Calculated properties

We ran r2SCAN+U+rVV10 on tetragonal K<sub>2</sub>MoCl<sub>6</sub> (potassium hexachloromolybdate(IV)) [I4/mmm] and found that its computed band gap is 1.22 eV.